DFT results

Si: the Si(001) surface with 3 Al and 1 O added, structure 8f785a
functional: PBEsol
energy referenced to the starting point: -0.37 eV